Task: estimate the r2SCAN+rVV10 result for a Co2Cu(001) slab in #10 (6.1-Å-thick slab).
Answer: work function φ 4.98 eV

Q: What does revPBE give for a LuCoTeSe(11-20) slab in #156 (7.5-Å-thick slab)?
A: The work function φ is 3.45 eV.

Q: What does r2SCAN+rVV10 give for an ultrathin sheet of TaZrS4 in #10 (2-layer slab)?
A: The work function φ is 5.31 eV.

Q: What does LDA give for a CoNiRu(010) slab in #44 (3.5-Å-thick slab)?
A: The work function φ is 5.08 eV.

Task: estimate the PW91 result for a ZrPtSi2(100) slab in #31 (6.1-Å-thick slab).
Answer: work function φ 4.16 eV

Q: What does PBEsol give for a LaRhGe3(100) slab in #107 (6.6-Å-thick slab)?
A: The work function φ is 4.03 eV.

Task: estimate the optB86b-vdW result for a (001) film of NiSi (about 11 Å thick).
Answer: work function φ 4.58 eV

Q: What does revPBE give for a tungsten phosphide(11-20) slab in #187 (4.8-Å-thick slab)?
A: The work function φ is 4.36 eV.

Task: estimate the r2SCAN+D3(BJ) result for an ultrathin sheet of TaSTe in #160 (1 monolayer) (remark: doubtful).
Answer: work function φ 4.95 eV

Q: What does r2SCAN give for a TiIrSi2(010) slab in #26 (9.3-Å-thick slab)?
A: The work function φ is 4.79 eV.

Task: estimate the r2SCAN result for an AgAl(001) slab in #141 (10.5-Å-thick slab).
Answer: work function φ 4.57 eV

Q: What does HSEsol give for an ultrathin sheet of NbSTe (remark: doubtful: this k-mesh is coarse for a metal)?
A: The work function φ is 5.23 eV.